Compound	Space group	Case	Theory	Remark	Result
rhombohedral AgFeO2	R-3m	-	DFT-PBE	-	density of states within about 0.2 eV of the Fermi level 0.851 states/eV per atom; mean Fermi velocity 1.156 10⁵ m/s; spin polarisation near the Fermi level -91.01 %; largest spin moment on one atom 0.961 μB
Na2HgCl3	P-3m1	-	PET-OMAD-S (machine-learned potential)	-	bulk modulus 29 GPa
monoclinic Cs2PbSe3	C2/m	-	MS2	-	formation energy -0.85 eV/atom
tetragonal ordered MgSe0.25Te0.75	P-4m2	-	DFT-PBE	without LO-TO splitting	highest zone-center phonon 296 cm-1
trigonal ScInGaN3	P3m1	-	PET-MAD-S 1.6 (machine-learned potential)	-	formation energy -0.82 eV/atom
beta-Ti	-	-	DFT-PBE	doubtful: the cell is unstable against strain in DFT	elastic constant C11 93.78 GPa; elastic constant C12 115.3 GPa; elastic constant C44 41.19 GPa
BaCuF4	Cmc21	+1% uniaxial strain along [100]	PET-OMat-S (machine-learned potential)	-	energy relative to the unstrained cell 0.120 meV/atom; uniaxial stress, positive in tension 0.255 GPa
trigonal Hg4S2SeTe	P3m1	-	DFT-PBE	doubtful	volume 30.4 Å³/atom
Ba3Ru2SnO9	Cmmm	-	DFT-PBEsol	-	density of states within about 0.4 eV of the Fermi level 0.386 states/eV per atom; spin polarisation near the Fermi level -9.40 %; largest spin moment on one atom 1.355 μB
cubic Cu2PdSn	F-43m	-	RPBE	-	density of states within about 0.2 eV of the Fermi level 0.309 states/eV per atom; mean Fermi velocity 10.64 10⁵ m/s
trigonal In2AlP3	P3m1	-	GW (G0W0@LDA)	-	calculated smallest direct gap 1.846 eV
trigonal InGaAlAs3	P3m1	-	DFT-r2SCAN	-	elastic Debye temperature 319.0 K